Calculated properties

- Re2GaC (P63/mmc, hexagonal), under 10 GPa pressure: DFT-PBEsol density of electronic states g(E) within roughly 0.2 eV on either side of the Fermi level 0.772 states/eV per atom
- Sn2GePb (I-42d, tetragonal), -0.75% [001] uniaxial strain: DFT (r2SCAN) density of electronic states g(E) within roughly 0.2 eV on either side of the Fermi level 0.076 states/eV per atom, E_strained − E_unstrained 0.282 meV/atom, uniaxial stress (tension positive) -0.317 GPa
- Y2Pt3Pd3 (Pmmm, orthorhombic), (001) in-plane biaxial strain of +2%: rMS-RPBEl density of electronic states g(E) within roughly 0.2 eV on either side of the Fermi level 0.759 states/eV per atom, E_strained − E_unstrained 7.919 meV/atom, mean biaxial stress (tension positive) 3.445 GPa
- Fe2Mn (P-3m1, trigonal): PBEsol+SOC density of electronic states g(E) within roughly 0.2 eV on either side of the Fermi level 1.301 states/eV per atom, largest local magnetic moment (spin contribution) 1.963 μB, largest absolute orbital contribution to an atom's magnetic moment 0.044 μB